First-principles data

Crystal, Space group, Method, Real relative permittivity (n² − k²) at 633 nm, Imaginary part of the relative permittivity at 633 nm
CaGaBi2, P4/nmm, r2SCAN+rVV10, -0.70, 37